r²SCAN with HSE06 band edges gives an O vacancy in double perovskite La<sub>2</sub>MgPtO<sub>6</sub> (site 4e at 0.34 0.21 0.04) (remark: further charges may be stable) an emission width at 300 K (electron capture at charge +1) of 0.58 eV. r²SCAN+rVV10 with HSE06 band edges gives antisite Se on the Cd sublattice in MgCdSe<sub>2</sub> [R3m] (remark: further charges may be stable) an emission width at 300 K (hole capture at charge -2) of 0.37 eV.